First-principles data

[r²SCAN] the Al vacancy on Al/Au-terminated fluorite AuAl2(110), ideal cut (remark: not checked against measurements; this ideal face wouldn't be stable in equilibrium): Vineyard prefactor for hopping across [-110] = 6.0 THz, ν_imag at the saddle point (magnitude), across [-110] = 1.8 THz
[ωB97M-V//ωB97X-D3(BJ)] gas-phase dissociative ionization e⁻ + LaCl3(NHMe2) → LaCl3⁺ + HNMe2 + 2 e⁻ (remark: not checked against measurements): 0 K thermochemical limit for the reaction = 11.56 eV
[r²SCAN+rVV10//rev-vdW-DF2] reaction of adsorbed Al(C2H5)3F with adsorbed TiF3 to give adsorbed Al(C2H5)2F and adsorbed Ti(C2H5)F3 on Al-terminated γ-TiAl(110) (remark: the same calculation in rev-vdW-DF2 missed its lab check; the energy of spin polarization is rev-vdW-DF2's; a lower minimum lies just before the saddle; the slab's lower magnetic state isn't used): activation energy Ea (reference: reactants adsorbed separately) = 0.54 eV
[optB88-vdW//rev-vdW-DF2] dissociation of adsorbed HCOO into adsorbed HCO and O on Ru(0001) (remark: the same calculation in rev-vdW-DF2 missed its lab check): Ea from the adsorbed reactant = 0.96 eV
[CCSD(T)//ωB97X-D3(BJ)] dipolar dissociation (DD) channel e⁻ + BHFCl → F⁻ + [BHCl]⁺ + e⁻ (gas phase) (remark: not checked against measurements): 0 K thermochemical limit for the reaction = 11.40 eV
[r²SCAN] beta-Ga2O3, niobium-on-gallium substitution, octahedral Ga site, charge +2: 5th to 6th shortest Nb–O interatomic distance = 2.11 Å, radial spring constant between niobium and the 5th to 6th closest oxygen atoms = 2.6 eV/Å²
[r²SCAN + Boltzmann transport with a constant mean free path] Hf2PdH2 (No. 139), r2SCAN structure (remark: this method missed its lab check; a component's sign depends on the scattering that is assumed): low-field ordinary Hall constant at 295 K for a field applied along the a direction (positive if hole-like) = -1.23 ×10⁻¹⁰ m³/C, low-field ordinary Hall coefficient RH at 295 K for B ∥ c = -0.261 ×10⁻¹⁰ m³/C, ordinary ⟨RH⟩ (295 K, B → 0, orientation average) = -0.905 ×10⁻¹⁰ m³/C
[r²SCAN] TiSi (No. 62), vacancy on the titanium sublattice: relaxation volume V_rel calculated with a supercell of 192 lattice sites = -2.1 Å^3, minimum distance between the vacant lattice site and Si = 2.45 Å
[r²SCAN on PBEsol geometries] NiAl (No. 221), nitrogen atoms inserted at random interstitial positions, 11.8 per 100 lattice sites: N(EF) = 0.34 states/(eV atom)
[PBE0-D3(BJ)] gaseous [ZnMe2]2: electric dipole moment = 0.01 D, HOMO level = -7.27 eV, calculated E_LUMO − E_HOMO = 6.75 eV, zero-point vibrational energy = 371.1 kJ/mol, S°_298 = 489 J/(mol K), calculated harmonic wavenumber of the strongest IR absorption band = 697 cm^-1
[DD-r²SCAN] diamond cubic Si (Fd-3m), vacancy of Si next to a vacancy of Si, net spin 0 μB at charge 0 and 1 μB at charge -1 (remark: may be a broken-symmetry spin state; the spin is unsure; such values missed their lab check): PL FWHM (0 K, electron capture, initial charge 0) = 0.09 eV, PL FWHM (0 K, hole capture, initial charge -1) = 0.11 eV
[scalar-relativistic r²SCAN] isolated neutral B–Au atom pair, lowest electronic state found: HOMO energy at 1.1 Å = -4.97 eV, HOMO energy at 1.2 Å = -5.10 eV, HOMO energy at 1.3 Å = -5.23 eV, HOMO energy at 1.4 Å = -5.36 eV, HOMO energy at 1.5 Å = -5.48 eV, HOMO energy at 1.6 Å = -5.59 eV
[r²SCAN] amorphous InGaZnO4, O atom (bonded to 2 In, 1 Ga and 1 Zn; 2.82 Å from the defect) at an O vacancy holding two H (charge 0; as two H on metals; the missing O was bonded to 2 In and 1 Zn; nearest metals In at 2.0 Å, In at 2.4 Å, Zn at 3.2 Å, Ga at 3.3 Å and Ga at 3.6 Å) (remark: such values missed their lab check; a learned potential made the glass): nuclear quadrupole coupling constant C_Q of ¹⁷O = 1.93 MHz, electric-field-gradient (EFG) asymmetry η = 0.55
[PBEsol] NbSi2 (P6222), antisite disorder, long-range order parameter 0.90, where 1 is ordered and 0 random: N(EF) = 0.38 states/(eV atom), ΔE per atom with respect to the ideal crystal = 0.129 eV/atom
[r²SCAN] amorphous oxide with a metal composition of In:Ga:Zn = 4:2:3, Zn atom (bonded to 4 O; 2.63 Å from the defect) at interstitial H (charge -1; as a hydroxyl; nearest metals Zn at 2.4 Å, Zn at 2.4 Å, Ga at 2.5 Å, Zn at 2.6 Å and Ga at 2.8 Å) (remark: such values missed their lab check; a learned potential made the glass; it may ionize in a larger cell; metals trap two of the electrons, and in HSE06 such forms are almost never as stable as charge +1): ⁶⁷Zn NMR quadrupolar coupling parameter C_Q = -25.6 MHz, electric-field-gradient (EFG) asymmetry η = 0.39
[LAK on r²SCAN geometries] amorphous In-Zn oxide (In:Zn = 5:1), O atom (bonded to 3 In and 1 Zn; 3.12 Å from the defect) at an O vacancy (charge 0; the missing O was bonded to 3 In; nearest metals In at 1.9 Å, In at 2.5 Å, In at 2.5 Å, In at 3.1 Å and In at 3.3 Å) (remark: such values missed their lab check; a learned potential made the glass; it may ionize in a larger cell): nuclear quadrupole coupling constant C_Q of ¹⁷O = 1.16 MHz
[ωB97M-V/SMD//B3LYP-D4 with 12 explicit outer waters] aqueous C2HF3O2, singlet, protonated at carboxyl O; ligand, in any protonation state: trifluoroacetate (remark: a species often fell apart among outer waters): combined IAO charge of all outer-sphere H2O molecules = 0.13 e
[DD-RSH-CAM] cubic Y2O3 (No. 206), tantalum interstitial (remark: a lower state may be missing; spin-orbit coupling matters here, and is left out; less sure for a partly filled d or f shell; the host's gap may be too wide; this method missed its lab check): E(3+/2+) - E_VBM = 4.28 eV, E_CBM - E(3+/2+) = 2.81 eV, E(2+/+) - E_VBM = 5.50 eV, E_CBM - E(2+/+) = 1.58 eV, E(+/0) - E_VBM = 5.84 eV, E_CBM - E(+/0) = 1.24 eV
[ωB97M-V//ωB97X-D3(BJ)] gas-phase addition Nb((CH3)3CN)(N(CH3)2)3 + HCl → Nb((CH3)3CNH)(N(CH3)2)3Cl: κ_Eckart (highest TS, 100 °C) = 1, κ_Eckart (highest TS, 200 °C) = 1, κ_Eckart (highest TS, 300 °C) = 1, κ_Eckart (highest TS, 400 °C) = 1
[optB88-vdW on rev-vdW-DF2 geometries] bare Ag(111) substrate, ordered monolayer of the phosphonic acid C4H11O3P (R-PO(OH)2 → RPO3H* + ½ H2, R = butyl), 3.47 molecules per nm², 1 per cell (remark: not checked against measurements; noisy by about 0.05 eV): bare-surface work function Φ0 = 4.82 eV
[a mean-field microkinetic model on optB88-vdW//rev-vdW-DF2 (worse than guessing on published processes)] thermal ALD of TiSi2 on Si-terminated C54 TiSi2(111) using TiCl4 followed by SiH4, doses: 10 Pa for 2 s then 100 Pa for 10 s, with 5 s purges (remark: this model missed its lab check; some by-products' volatility is assumed; saturation is unsure, as dense layers rebuild the surface): bottom of the ALD process temperature window, scan of 50–400 °C = 250 °C, ALD process window, max. temperature (50–400 °C scanned) = 400 °C
[rev-vdW-DF2] the reaction hfac* + CH3CH2OH* → Hhfac* + CH3CH2O* on Rh(111), Hhfac: hexafluoroacetylacetone (enol), hfac: hexafluoroacetylacetonate (remark: not checked against measurements): ΔE_rxn (species adsorbed separately) = -0.17 eV
[LDA] Sr4Hf3O10 in the Ruddlesden-Popper structure, stress-free, space group P21/c, the ideal Ruddlesden-Popper cell's axes a ≤ b (remark: the same calculation in r2SCAN+rVV10 missed its lab check; the Ruddlesden-Popper cell can't hold tilts that may lower it): ω_soft (E ∥ a) = 178 cm^-1, soft-mode frequency ωs in the b direction = 178 cm^-1, ω_soft (E ∥ c) = 149 cm^-1, relative contribution of the soft mode to the lattice dielectric constant along a = 0.14, relative weight of the soft mode in the phonon part of the permittivity (E ∥ b) = 0.14, fractional soft-mode contribution to ε_ion along c = 0.16
[r²SCAN] alpha-quartz SiO2 (No. 154), bromine-on-oxygen substitution, in its lowest form at each charge (remark: not checked against measurements): relaxation volume ΔV_rel of the +1 charge state, Fermi energy at the valence band edge = 22.3 Å^3, relaxation volume in charge state +1 with the Fermi level at the conduction band minimum = 37.2 Å^3, dE_f/dε_∥ ((001) biaxial strain, tension positive, charge state +1, EF = E_VBM) = -87 meV/%, dE_f/dε for uniaxial stress ∥ [100] (ε > 0 in tension, q = +1, EF = E_VBM, min. over orientations) = -70 meV/%, upper limit over orientations of the formation energy vs. tensile strain slope, uniaxial stress along [100], charge +1, Fermi energy at the valence band edge = -18 meV/%
[RPBE + defect scattering theory] CoSi2 (No. 225), molybdenum-on-silicon substitution (remark: not checked against measurements): dilute-limit defect resistivity per at.% = 13.9 μΩ cm per at.%
[PBE0-D3(BJ)/SMD//B3LYP-D4] H3PO4-promoted aqueous hydrolysis of the Si–O bond in the borosilicate glass model cluster SiF3–OB(OH)2, 3 further explicit waters, etchant at 1 mol/L, associative path (remark: this method missed its lab check): Gibbs free energy of the reactant complex relative to the separated reactants at 25 °C = 21.8 kJ/mol, ΔG of TS1 for Si-O bond formation at 25 °C with respect to the separate reactants = 33.2 kJ/mol, G(first intermediate, adduct) − G(separated reactants) at 25 °C = 16.9 kJ/mol, relative free energy at 25 °C of the adduct formed as the second intermediate, with the sum of the isolated reactants set to zero = 7.7 kJ/mol, Gibbs free energy of the third intermediate (adduct) relative to the separated reactants at 25 °C = 36.7 kJ/mol, G_rel of the 4th TS (Si–O bond-breaking step, 25 °C, separated reactants as reference) = 39.8 kJ/mol
[rev-vdW-DF2] interstitial H atom in the subsurface layers of the Al/Ir-terminated IrAl(110) slab, 2.0 H atoms/nm², most stable site up to 2.15 Å deep: largest atomic displacement in the host lattice = 0.28 Å, host-lattice distortion energy E_dist = 0.32 eV
[r²SCAN with semicore states] amorphous oxide with a metal composition of In:Ga:Zn = 2:1:2, O atom (bonded to 4 In at 2.11 to 2.28 Å), defect-free, quenched sample 2 (remark: such values missed their lab check; a learned potential made the glass): nuclear quadrupole coupling constant C_Q of ¹⁷O = -1.57 MHz
[LAK on r²SCAN geometries] amorphous indium zinc oxide with an atomic In:Zn ratio of 2:1, In atom (bonded to 6 O; 3.00 Å from the defect) at an O vacancy holding one H (charge -1; as H on metal; the missing O was bonded to 3 In; nearest metals In at 1.5 Å, In at 2.1 Å, In at 2.4 Å, Zn at 2.4 Å and In at 3.6 Å) (remark: such values missed their lab check, which had only other elements; a learned potential made the glass; it may ionize in a larger cell; metals trap two of the electrons, and in HSE06 such forms are almost never as stable as charge +1; includes a lasting rearrangement of the glass): ¹¹⁵In nuclear quadrupole coupling constant (C_Q) = -205 MHz
[r²SCAN on PBEsol geometries] Mo (No. 229), O interstitial at the 1/2⟨111⟩ edge dislocation, Burgers vector 1/2⟨111⟩, line along ⟨112⟩, glide plane (110), one defect per 7.7 Å of line (remark: this method missed its lab check in other metals): binding energy to the dislocation (positive = attractive) = 2.23 eV
[ωB97M-V//ωB97X-D3(BJ)] fragmentation of gas-phase IrF(CO)3⁺ to CO⁺ and neutral IrF(CO)2 (remark: not checked against measurements): 0 K dissociation energy = 6.70 eV
[transition-state theory on HSE06-D3(BJ)//r²SCAN+rVV10] a-Al2O3 with a surface OH coverage of 7.2 per nm², reaction O-H* + HfCp2Me2 → O-Hf(C5H5)Me2* + CpH (HfCp2Me2 = bis(cyclopentadienyl)dimethylhafnium), 1.11 nm² cell, gas at 10 Pa (remark: r2SCAN+rVV10 missed its lab check on sticking probabilities; a lower path may exist; includes a surface proton's move; one patch of a glass that a learned potential made; the slab has a lower form; with estimated vibrations): log10 of the first-order rate constant for reaction of the adsorbed species, in s⁻¹, at 250 °C = 6.0